First-principles data

Compound  Space group  System  Method  Vibrational quantum of B for the lower of two modes orthogonal to the reaction coordinate (rigid host) [meV]  Higher vibrational energy ħω of B perpendicular to the migration path (host atoms fixed) [meV]
Al2 Au1  #225  B(i) diffusion, B on the Au site with that atom kicked out in the ground state, at the highest saddle point for 3D diffusion, where B has 6 Al and 2 Au neighbors  r²SCAN  36  47